Computed values

hexagonal ScPd₂Sn (P6₃/mmc), (101̄0) face, 3.9-Å-thick slab
functional: DFT (r2SCAN)
surface energy: 1.6 J/m2

tetragonal Fe₂Pt₃Ni (P4/mmm), (110) face, 7.6-Å-thick slab
functional: HISS
remark: doubtful: it includes the strain energy of another functional's geometry
surface energy: 1.8 J/m2

tetragonal Mg₂Ir₂Si (P4/mbm), (100) face, 6.1-Å-thick slab
functional: TM
remark: doubtful: it includes the strain energy of another functional's geometry
surface energy: 2.2 J/m2

Sr2PtH6 (Cmce), (110) surface, 7.7 Å film
functional: vdW-DF2
remark: doubtful: it includes the strain energy of another functional's geometry
surface energy: 0.6 J/m2

tetragonal HfSiO₄ (I4₁/amd), (110) face, 4.6-Å-thick slab
functional: vdW-DF-C09
remark: doubtful: it includes the strain energy of another functional's geometry
surface energy: 1.7 J/m2

tetragonal Sc₄Zr₅ (I4/mmm), (110) face, 6.7-Å-thick slab
functional: DFT (r2SCAN)
surface energy: 1.2 J/m2

monoclinic Ti₃MoN₂ (C2/m), (100) face, 8.5-Å-thick slab
functional: r²SCAN+SOC
surface energy: 1.8 J/m2

CrB-type YGe (Cmcm), (110) face, 15.8-Å-thick slab
functional: PET-OMat-S (machine-learned potential)
surface energy: 1.3 J/m2